Within MACE-MPA-0 (machine-learned potential), MgCaEuPAs (space group #36) is found to have a ΔHf of -1.08 eV per atom. the Ba-Ag compound BaAg2 (space group #191) was studied in RPA@r2SCAN, where its ΔHf equals -0.25 eV per atom. Within MACE-MPA-0 (machine-learned potential), ordered AgAl0.5Ga0.5O2 (space group #164) (1:1 superlattice) is found to have a θD from elastic constants of 448.3 K. Within HSE06, the Pd-In compound Pd3In (space group #221) is found to have a calculated energy gap of 0.00 eV.